Calculated properties

When orthorhombic Ge5 Si3 (#38) is calculated with PET-OMat-S (machine-learned potential) (remark: without LO-TO splitting), the maximum zone-center phonon frequency (no LO-TO splitting) is 446 cm⁻¹.
When Ag2GeSiTe4 (Fmm2) is calculated with DFT-r2SCAN (remark: without LO-TO splitting), the maximum zone-center phonon frequency (no LO-TO splitting) is 352 cm⁻¹.
We ran DFT-PBEsol on monoclinic Ag2 Cs1 K1 O4 (#5) (-1% (001) biaxial strain) (remark: without LO-TO splitting) and found that its maximum zone-center phonon frequency (no LO-TO splitting) is 589 cm⁻¹.
We ran DFT-HSE06 on orthorhombic Al1 Ca2 Ga1 (#63) (remark: without LO-TO splitting) and found that its maximum zone-center phonon frequency (no LO-TO splitting) is 310 cm⁻¹.